DFT results

PBEsol predicts that S substituting for N in HfNbCN (P3m1) (1 in 9) has a lattice constant a of 3.119 Å, a lattice constant c of 5.456 Å, a mean distance from the doped site to its 6 nearest neighbours of 2.395 Å and a change in volume per atom of 2.536 %.
MACE-MPA-0 (machine-learned potential) predicts that spinel cadmium chromium selenide has a formation energy of -0.57 eV per atom.